First-principles data

[PBE0@PBE] InNaSe2 (R-3m), (11-20) slab, slab thickness = 6.0 Å: computed band gap = 2.54 eV